Simulation summary

| crystal | case | theory | remark | C_Q (e²qQ/h) of ¹⁷O [MHz] |
|---|---|---|---|---|
| amorphous InGaZnO4 cooled from the melt at 270 K/ps | O atom (bonded to 1 In and 2 Ga; 3.63 Å from the defect) at an O vacancy (charge +2; the missing O was bonded to 1 In, 1 Ga and 1 Zn; nearest metals Zn at 1.7 Å, In at 2.1 Å, Ga at 2.9 Å, Zn at 3.2 Å and Zn at 3.5 Å) | HSE06 on r²SCAN geometries | such values missed their lab check; a learned potential made the glass; includes a lasting rearrangement of the glass | 4.78 |